r2SCAN molecular dynamics predicts that a primary O recoil in HfO2 (monoclinic baddeleyite structure, axes a < b < c, β = 99°, bonded to 3 Hf, 192-atom cell at 0 K, kicked about 3° off [001], 69° from pointing at a bonded neighbour, on a line that passes 1.0 Å from the O atom 2.6 Å ahead, one trajectory after a recoil of 24.8 eV) (remark: may be off, as a trajectory didn't conserve energy well) has a PE at 311.49 fs, referenced to the perfect lattice of 13.20 eV, a PE at 468.99 fs, referenced to the perfect lattice of 11.07 eV and a PE at 701.48 fs, referenced to the perfect lattice of 8.69 eV.
r2SCAN molecular dynamics gives a primary As recoil in AlAs (F-43m, no. 216) (bonded to 4 Al, 144-atom cell at 0 K, kicked along [0.17 -1 0.01], 48° from pointing at a bonded neighbour, on a line that passes 1.6 Å from the Al atom 4.4 Å ahead, one trajectory after a recoil of 17.2 eV) a PE at 677.84 fs, referenced to the perfect lattice of 10.47 eV.
PBEsol on r2SCAN geometries gives a primary Si recoil in N2OSi2 (sinoite structure, axes c < b < a, bonded to 3 N and 1 O, 200-atom cell at 0 K, kicked along [-1 -0.34 0.94], 36° from pointing at a bonded neighbour, on a line that passes 0.9 Å from the N atom 3.8 Å ahead, one trajectory after a recoil of 32.6 eV) (remark: not checked against measurements) a maximum potential energy along the trajectory relative to the perfect crystal of 23.45 eV.
HSE06 on r2SCAN geometries gives a primary Ga recoil in As2GaIn (CuAu-ordered zinc blende structure, bonded to 4 As, 144-atom cell at 0 K, kicked along [-0.75 1 0.93], 65° from pointing at a bonded neighbour, on a line that passes 2.0 Å from the In atom 3.6 Å ahead, one trajectory after a recoil of 8.29 eV) (remark: not checked against measurements) a maximum potential energy along the trajectory relative to the perfect crystal of 7.40 eV.
HSE06 on r2SCAN geometries predicts that a primary O recoil in GaInO4Zn (layered, Ga/Zn-ordered structure, axes b < a < c, bonded to 3 In and 1 Zn, 182-atom cell at 0 K, kicked along [-0.12 -1 0.98], 48° from pointing at a bonded neighbour, on a line that passes 0.6 Å from the Ga atom 4.5 Å ahead, one trajectory after a recoil of 15.7 eV) (remark: not checked against measurements; may be off, as a trajectory didn't conserve energy well) has a maximum potential energy along the trajectory relative to the perfect crystal of 12.42 eV.
RPBE on r2SCAN geometries predicts that a primary Te recoil in Sb2Te3 (tetradymite structure, bonded to 3 Sb, 140-atom cell at 0 K, at r2SCAN+rVV10's lattice, kicked along [0.68 -1 0.32 0.05], 28° from pointing at a bonded neighbour, on a line that passes 1.2 Å from the Te atom 4.1 Å ahead, one trajectory after a recoil of 18.8 eV) (remark: not checked against measurements) has a maximum potential energy along the trajectory relative to the perfect crystal of 11.46 eV.
r2SCAN molecular dynamics gives a primary Al recoil in AlSb (F-43m, no. 216) (bonded to 4 Sb, 144-atom cell at 0 K, kicked about 3° off [-1-1-1], 68° from pointing at a bonded neighbour, on a line that passes 2.3 Å from the Sb atom 4.6 Å ahead, one trajectory after a recoil of 24.8 eV) a PE at 406.33 fs, referenced to the perfect lattice of 14.11 eV, a PE at 606.57 fs, referenced to the perfect lattice of 11.89 eV, a PE at 912.96 fs, referenced to the perfect lattice of 9.85 eV and a PE at 1365.85 fs, referenced to the perfect lattice of 7.92 eV.
PBEsol on r2SCAN geometries predicts that a primary S recoil in MoS2 (2H polytype, bonded to 3 Mo, 150-atom cell at 0 K, at r2SCAN+rVV10's lattice, kicked along [-0.11 -0.89 1 -0.55], 104° from pointing at a bonded neighbour, on a line that passes 1.1 Å from the S atom 4.7 Å ahead, one trajectory after a recoil of 14.3 eV) (remark: not checked against measurements) has a maximum potential energy along the trajectory relative to the perfect crystal of 10.47 eV.
PBEsol on r2SCAN geometries predicts that a primary Al recoil in AlF3 (α-AlF3 structure, bonded to 6 F, 176-atom cell at 0 K, kicked about 3° off [0001], 52° from pointing at a bonded neighbour, on a line that passes 1.4 Å from the F atom 1.1 Å ahead, one trajectory after a recoil of 9.09 eV) (remark: not checked against measurements) has a maximum potential energy along the trajectory relative to the perfect crystal of 7.08 eV.
PBEsol on r2SCAN geometries predicts that a primary Sb recoil in GaSb (F-43m, no. 216) (bonded to 4 Ga, 144-atom cell at 0 K, kicked along [0.32 -0.48 1], 26° from pointing at a bonded neighbour, on a line that passes 1.2 Å from the Ga atom 2.4 Å ahead, one trajectory after a recoil of 11.9 eV) (remark: not checked against measurements) has a maximum potential energy along the trajectory relative to the perfect crystal of 8.07 eV.
r2SCAN molecular dynamics gives a recoiling W atom in WS2 (2H polytype, bonded to 6 S, 150-atom cell at 0 K, at r2SCAN+rVV10's lattice, kicked along [-0.32 1 -0.68 -0.47], 16° from pointing at a bonded neighbour, on a line that passes 0.7 Å from the S atom 2.3 Å ahead, one trajectory after a recoil of 18.8 eV) a PE at 10.43 fs, referenced to the perfect lattice of 2.82 eV, a PE at 13.2 fs, referenced to the perfect lattice of 4.08 eV, a PE at 19.3 fs, referenced to the perfect lattice of 5.61 eV, a PE at 28.46 fs, referenced to the perfect lattice of 6.47 eV, a PE at 42.08 fs, referenced to the perfect lattice of 10.05 eV and a PE at 62.05 fs, referenced to the perfect lattice of 11.69 eV.
r²SCAN predicts that a primary Si recoil in O2Si (α-quartz structure, bonded to 4 O, 180-atom cell at 0 K, kicked along [-0.41 0.18 0.24 -1], 51° from pointing at a bonded neighbour, on a line that passes 1.2 Å from the O atom 1.1 Å ahead, one trajectory after a recoil of 32.6 eV) (remark: not checked against measurements) has a maximum potential energy along the trajectory relative to the perfect crystal of 24.64 eV.
HSE06 on r2SCAN geometries gives a primary N recoil in GaN (P63mc, no. 186) (wurtzite structure, bonded to 4 Ga, 192-atom cell at 0 K, kicked along [-0.37 1 -0.63 0.32], 20° from pointing at a bonded neighbour, on a line that passes 0.7 Å from the Ga atom 1.8 Å ahead, one trajectory after a recoil of 29.7 eV) (remark: not checked against measurements; may depend on the k-points and the cell's size) a maximum potential energy along the trajectory relative to the perfect crystal of 24.40 eV.
RPBE on r2SCAN geometries gives a primary P recoil in GaP (F-43m, no. 216) (bonded to 4 Ga, 144-atom cell at 0 K, kicked along [-0.2 -1 -0.57], 29° from pointing at a bonded neighbour, on a line that passes 1.1 Å from the Ga atom 2.1 Å ahead, one trajectory after a recoil of 20.6 eV) (remark: not checked against measurements; may be off, as a trajectory didn't conserve energy well) a maximum potential energy along the trajectory relative to the perfect crystal of 15.61 eV.
PBEsol on r2SCAN geometries gives a primary B recoil in BN (hexagonal BN structure, bonded to 3 N, 192-atom cell at 0 K, at r2SCAN+rVV10's lattice, kicked about 3° off [10-10], 59° from pointing at a bonded neighbour, on a line that passes 0.1 Å from the N atom 2.9 Å ahead, one trajectory after a recoil of 67.5 eV) (remark: not checked against measurements) a maximum potential energy along the trajectory relative to the perfect crystal of 45.65 eV.
r2SCAN molecular dynamics gives a recoiling In atom in InP (F-43m) (bonded to 4 P, 144-atom cell at 0 K, kicked along [0.27 -0.77 1], 48° from pointing at a bonded neighbour, on a line that passes 1.0 Å from the In atom 4.0 Å ahead, one trajectory after a recoil of 15.7 eV) a PE at 73.48 fs, referenced to the perfect lattice of 8.34 eV, a PE at 113.64 fs, referenced to the perfect lattice of 9.74 eV, a PE at 169.66 fs, referenced to the perfect lattice of 11.45 eV, a PE at 247.92 fs, referenced to the perfect lattice of 11.35 eV, a PE at 373.36 fs, referenced to the perfect lattice of 9.39 eV and a PE at 561.2 fs, referenced to the perfect lattice of 9.87 eV.